When a (010)-oriented Y2ScN3 surface in Immm (9.5 Å slab) is calculated with HISS, the conduction band minimum below the vacuum level is 2.3 eV.
When a (010)-oriented Mg2CdS3 surface in Fdd2 (12.1 Å slab) is calculated with HLE17, the conduction band minimum below the vacuum level is 4.2 eV.
We ran hybrid DFT (HSE06) on a (010)-oriented Pb3CdSSe3 surface in Cm (6.3 Å slab) and found that its conduction band minimum below the vacuum level is 4.0 eV.
When the (100) surface of CuNb2O6 in P-1 (7.3 Å film) is calculated with hybrid DFT (HSE06) (remark: not the ground state), the conduction band minimum below the vacuum level is 4.3 eV.
When a (010)-oriented Sc2Ge2Se5 surface in Cm (8.2 Å slab) is calculated with hybrid DFT (HSE06), the conduction band minimum below the vacuum level is 3.4 eV.
We ran HISS on a (100)-oriented CdHg2Zn2Te5 surface in I-4m2 (4.5 Å slab) and found that its conduction band minimum below the vacuum level is 3.2 eV.
We ran mBEEF on a (001) film of BiAlO3 (about 10 Å thick (on the ordered crystal's own axes), with Y for the outermost Bi) and found that its conduction band minimum below the vacuum level is 2.6 eV.
We ran HLE17 on a (100)-oriented InSbSe3 surface in Pnma (10.1 Å slab) and found that its conduction band minimum below the vacuum level is 6.1 eV.
We ran DFT (LDA) on a sheet of SbP in R3m (1 layer) (remark: doubtful) and found that its conduction band minimum below the vacuum level is 3.8 eV.
When a (010)-oriented CsRb2LaF6 surface in C2/m (14.0 Å slab) is calculated with vdW-DF3-opt1, the conduction band minimum below the vacuum level is 2.0 eV.
We ran DFT (r2SCAN) on a (110)-oriented RbBi2Br7 surface in P-1 (12.7 Å slab) and found that its conduction band minimum below the vacuum level is 3.2 eV.
We ran DFT (r2SCAN) on a 2D form of HfSn2S6 and found that its conduction band minimum below the vacuum level is 5.8 eV.